Simulation summary

- (110) PbGe3 surface (space group P-4m2): r2SCAN+rVV10 surface energy 0.78 J/m²
- (0001) CuAlP2S6 surface (space group R3): r2SCAN meta-GGA surface energy 0.05 J/m²